Computed values

formula & space group & functional & result & observed \\
\hline
palladium cadmium phosphide Pd$_5$CdP & P4/mmm & r²SCAN & density 10.35 g/cm³; energy above competing phases -44 meV/atom; cohesive energy 4.06 eV/atom; states at Fermi level 0.30 per eV per atom & - \\
cubic Ag$_3$PO$_4$ & - & r²SCAN & density 6.38 g/cm³; energy above competing phases 12 meV/atom; cohesive energy 4.14 eV/atom & density = 6.37 g/cm³ (cubic, 298 K) \\
norsethite BaMg(CO$_3$)$_2$ & R$\bar{3}$m & r²SCAN & density 3.86 g/cm³; energy above competing phases 2 meV/atom; cohesive energy 5.93 eV/atom & BaMg(CO3)2 (norsethite, R32): density = 3.838 g/cm³ (298 K, X-ray) \\
Ti3SnH2 & P42/mmc & r²SCAN & density 5.79 g/cm³; energy above competing phases 5 meV/atom; cohesive energy 4.14 eV/atom; states at Fermi level 0.66 per eV per atom & - \\